At the r²SCAN with spin-orbit coupling level, CdCu$_{2}$S$_{4}$Si (space group No. 121) (temperature: 600, doping: 21) shows a peak power factor with electrons at 600 K for 10 fs of 5.1 μW/(cm K²), a peak power factor with electrons at 600 K for 10 fs along the best axis of 5.6 μW/(cm K²), a conductivity mass with 10²¹ holes per cm³ at 600 K of 1.93 mₑ, a peak power factor with holes at 600 K for 10 fs of 59.4 μW/(cm K²) and a peak power factor with holes at 600 K for 10 fs along the best axis of 71.3 μW/(cm K²).